Sn3IrCa (No. 107), neutral hydrogen at an interstitial site, 25 atoms/cell by DFT-HSE06 → density of electronic states g(E) within roughly 0.4 eV on either side of the Fermi level 0.286 states/eV per atom
Ir3Nb (No. 194), (10-10) surface, 9.6-Å-thick slab by r2SCAN+SOC → surface formation energy 3.04 J/m2
AgY4 (No. 87) by r2SCAN+SOC → density of electronic states g(E) within roughly 0.4 eV on either side of the Fermi level 1.250 states/eV per atom
Sc2InN3 (P4/mmm), S substituting for N (next to 1 In and 5 Sc), 1 in 24 by DFT-r2SCAN → lattice parameter along the a axis 3.238 Å, lattice parameter c 13.83 Å, avg. dopant–NN distance (6 neighbors) 2.450 Å, volume change per atom 2.165 %